{"compound": "Ba3CdO4", "space_group": "Cmmm", "method": "LDA", "remark": "without LO-TO splitting", "highest zone-center phonon frequency [cm⁻¹]": 456}
{"compound": "LaAuO2", "space_group": "P2/c", "method": "MACE-MPA-0+D3(BJ) (machine-learned potential)", "remark": "without LO-TO splitting", "highest zone-center phonon frequency [cm⁻¹]": 476}
{"compound": "NaCaP", "space_group": "F-43m", "method": "PBEsol+D3", "remark": "without LO-TO splitting", "highest zone-center phonon frequency [cm⁻¹]": 240}
{"compound": "C4H12Br4CuN2", "space_group": "C2/c", "method": "r2SCAN+D3(BJ)", "remark": "without LO-TO splitting", "highest zone-center phonon frequency [cm⁻¹]": 3280}
{"compound": "Mg2Cu2Ga3", "space_group": "C2/m", "method": "SevenNet-l3i5 (machine-learned potential)", "remark": "without LO-TO splitting", "highest zone-center phonon frequency [cm⁻¹]": 230}
{"compound": "plutonium disilicide (PuSi2)", "space_group": "P6/mmm", "method": "r2SCAN", "remark": "not the ground state; doubtful: the cell isn't fully relaxed; without LO-TO splitting", "highest zone-center phonon frequency [cm⁻¹]": 424}
{"compound": "Lu2SnSe", "space_group": "R-3m", "method": "PBEsol", "remark": "without LO-TO splitting", "highest zone-center phonon frequency [cm⁻¹]": 174}
{"compound": "ZnTiCl6", "space_group": "Fm-3m", "method": "r2SCAN", "remark": "without LO-TO splitting", "highest zone-center phonon frequency [cm⁻¹]": 374}
{"compound": "B6Sb", "space_group": "R-3m", "method": "PBEsol", "remark": "without LO-TO splitting", "highest zone-center phonon frequency [cm⁻¹]": 981}
{"compound": "MnMoP2", "space_group": "P63/mmc", "method": "HSE06", "remark": "doubtful; without LO-TO splitting", "highest zone-center phonon frequency [cm⁻¹]": 418}
{"compound": "Nb2Cr2CN2", "space_group": "Imm2", "method": "SevenNet-0 (machine-learned potential)", "remark": "without LO-TO splitting", "highest zone-center phonon frequency [cm⁻¹]": 562}
{"compound": "In2MoO6", "space_group": "I-42m", "method": "PBEsol", "remark": "without LO-TO splitting", "highest zone-center phonon frequency [cm⁻¹]": 946}